DFT results

According to r2SCAN+SOC, Hf3Sc3Au8 [Amm2] (remark: doubtful: it includes the strain energy of another functional's geometry) has an energy of mixing ΔE<sub>mix</sub> (reference states: Sc<sub>3</sub>Au<sub>4</sub> and Hf<sub>3</sub>Au<sub>4</sub>, both in space group I4/mmm) of 21.01 meV atom⁻¹.